Computed values

Ag on the Si site in α-quartz SiO2 was studied in r2SCAN with HSE06 band edges (remark: less sure for a partly filled d or f shell; an unsure finite-size correction; the carriers may be the host's own; a charge may not be stable; the host's gap may be too narrow), where its (2+/3+) defect level above the top of the valence band equals 0.53 eV and its (2+/3+) defect level below the bottom of the conduction band equals 7.27 eV. tetragonal (P42/nmc) Hf0.5Zr0.5O2 with Ba on 6.25% of the cation sites and compensating vacancies on 3.12% of the O sites (clamped to the polar phase's (001) plane at 0% biaxial strain, in its own lowest orientation, one quasi-random Hf15Zr15Ba2O62 cell) was studied in PBEsol (remark: the same calculation in r2SCAN+rVV10 missed its lab check; the tetragonal cell is distorted, and is tetragonal only on average), where its ε_r^S (static, mean) equals 28.5, its static relative permittivity perpendicular to the film plane, strain held fixed, 4-fold axis lying in the plane equals 32.1, its minimum principal value of the static relative permittivity tensor at fixed strain equals 24.6, its intermediate principal value of the clamped static dielectric tensor equals 28.9 and its ε_max^S (static, largest principal value) equals 32.1.